Task: estimate the HSE06+D3(BJ) result for monoclinic C8H18N2O4 in C2/m (at 4 GPa) (remark: doubtful).
Answer: hole conductivity effective mass (directional harmonic mean) 1.722 m0

Q: What does r2SCAN+rVV10 give for CaSnCl4 in C2/m (+1.2% biaxial strain in the (100) plane)?
A: The computed energy gap is 3.17 eV.

Q: What does r2SCAN give for tetragonal CoNi2Cd in P4/mmm?
A: The single-crystal elastic constant C12 is 95.53 GPa, the single-crystal elastic constant C13 is 146.3 GPa, the single-crystal elastic constant C33 is 188.4 GPa, the single-crystal elastic constant C44 is 91.90 GPa, the largest on-site spin moment is 2.044 Bohr magnetons and the Poisson's ratio (Voigt–Reuss–Hill average) is 0.340.

Task: estimate the PBEsol result for triclinic ZrTa3Pt2Ge4 in P-1.
Answer: cell volume per atom 16.5 Å^3/atom